DFT results

SCAN run on NbMo2Si3C6 in P3m1 finished: density of states within about 0.4 eV of the Fermi level = 0.392 states/eV per atom
PET-OMat-S (machine-learned potential) run on Hg5MgS3Se3 in P3m1 (remark: without LO-TO splitting) finished: highest zone-center phonon frequency = 334 cm-1
GGA-PBEsol run on Ca4SSe3 in Cmmm finished: calculated smallest direct gap = 1.895 eV
HSE06+D3 run on C10H10F6IN2P in C2/m (remark: doubtful) finished: mean electron effective mass = 2.41 m_e